Calculated properties

When C₁₄H₇N₄O₁₂Rb [P-1] is calculated with r²SCAN+rVV10, the effective mass of electrons at an angle of 20° to the normal of the ab plane is 6.2 m0, the me* at 18° from a is 18 m0 and the effective mass mn* for electrons 23° away from [1−10] is 38 m0.
We ran r²SCAN+rVV10 on KMgPdCl₆ [C2] and found that its effective mass of electrons along the crystallographic b axis is 6.6 m0 and its electron effective mass perpendicular to the bc plane is 43 m0.
When Rb2NaYCl6 [P21/c] is calculated with r²SCAN+rVV10, the effective mass of electrons at an angle of 10° to the normal of the ab plane is 3.6 m0, the effective mass of electrons along the crystallographic b axis is 5.3 m0 and the me* at 10° from a is 7.2 m0.
We ran r2SCAN meta-GGA on Y₆CmO₁₂ [R-3] and found that its mn* parallel to the (001) plane is 2.7 m0 and its electron effective mass along [001] is 4.0 m0.
When YFeO₃ [C2/m] is calculated with r²SCAN+U, the effective mass of electrons along the crystallographic a axis is 6.3 m0 and the effective mass of electrons along the crystallographic b axis is 31 m0.
When RbTl₂BiBr₆ [R3] is calculated with r²SCAN+rVV10, the mn* parallel to the (001) plane is 1.9 m0 and the electron effective mass along [001] is 2.2 m0.
When CsAgMnBr₄ [P2₁/m] is calculated with r²SCAN+U+rVV10, the effective mass of electrons along the crystallographic b axis is 0.37 m0, the electron effective mass along [10−1] is 0.39 m0 and the electron effective mass at 24° from the normal to the bc plane is 0.43 m0.
When NaCo2(SeO4)2(OH)·H2O [Cm] is calculated with r²SCAN+U, the me* at 17° from a is 0.55 m0 and the electron effective mass perpendicular to that direction is 0.57 m0.
We ran r2SCAN meta-GGA on Li3PrP2 [P-3m1] and found that its mn* parallel to the (001) plane is 0.27 m0 and its electron effective mass along [001] is 0.42 m0.
We ran r2SCAN meta-GGA on PbHfS₃ [Pnma] and found that its effective mass of electrons along the crystallographic b axis is 0.28 m0, its effective mass of electrons along the crystallographic a axis is 3.4 m0 and its electron effective mass along [001] is 7.3 m0.
When C₁₂H₁₈MoS₆ [P-1] is calculated with r²SCAN+rVV10, the effective mass mn* for electrons 13° away from [10−1] is 3.9 m0, the me* at 21° from b is 4.5 m0 and the effective mass mn* for electrons 33° away from [1−11] is 10 m0.
When CaYInBr6 [P-31c] is calculated with r²SCAN+rVV10, the mn* parallel to the (001) plane is 1.6 m0 and the electron effective mass along [001] is 1.0 m0.
When Sr₂YBiO₆ [R-3] is calculated with r2SCAN meta-GGA, the mn* parallel to the (001) plane is 0.65 m0 and the electron effective mass along [001] is 0.71 m0.
When Ba₂MnTeSe₂ [Pnma] is calculated with r²SCAN+rVV10, the effective mass of electrons along the crystallographic b axis is 0.49 m0, the effective mass of electrons along the crystallographic a axis is 0.71 m0 and the electron effective mass along [001] is 0.81 m0.
We ran r2SCAN meta-GGA on NaCuO2 [C2/m] and found that its effective mass of electrons along the crystallographic b axis is 0.52 m0, its effective mass of electrons at an angle of 6° to the normal of the ab plane is 0.85 m0 and its me* at 6° from a is 5.8 m0.
When Ag5AsSe4 [P1] is calculated with r²SCAN+rVV10, the effective mass mn* for electrons 20° away from [1−1−1] is 0.30 m0, the effective mass mn* for electrons 7° away from [1−11] is 0.44 m0 and the effective mass mn* for electrons 22° away from [110] is 0.76 m0.
When HgHfS₂ [P3m1] is calculated with r²SCAN+rVV10, the mn* parallel to the (001) plane is 0.43 m0 and the electron effective mass along [001] is 0.53 m0.
When PbMg₃Cl₈ [R-3m] is calculated with r²SCAN+rVV10, the mn* parallel to the (001) plane is 0.59 m0 and the electron effective mass along [001] is 9.9 m0.
We ran r²SCAN+U on Ag₂PbMnF₈ [P2/m] and found that its me* (10° from [001]) is 6.9 m0, its effective mass of electrons along the crystallographic b axis is 11 m0 and its electron effective mass at 10° from the normal to the bc plane is 19 m0.
We ran r²SCAN+rVV10 on K₃Bi₂ScTe₆ [C2/m] and found that its effective mass of electrons along the crystallographic b axis is 0.47 m0, its effective mass of electrons along the crystallographic a axis is 0.52 m0 and its electron effective mass perpendicular to the ab plane is 15 m0.
We ran r2SCAN meta-GGA on BaTa₂O₆ [Pmma] and found that its effective mass of electrons along the crystallographic b axis is 0.31 m0, its electron effective mass along [001] is 0.81 m0 and its effective mass of electrons along the crystallographic a axis is 31 m0.
When RbTlNiBr6 [P312] is calculated with r²SCAN+U+rVV10, the mn* parallel to the (001) plane is 0.87 m0 and the electron effective mass along [001] is 1.1 m0.
When Ca2TeF2 [I4/mmm] is calculated with r2SCAN meta-GGA, the mn* parallel to the (001) plane is 0.77 m0.
When PbPuO₅ [C2/c] is calculated with r2SCAN meta-GGA, the electron effective mass at 4° from the normal to the bc plane is 3.2 m0, the me* (4° from [001]) is 27 m0 and the effective mass of electrons along the crystallographic b axis is 38 m0.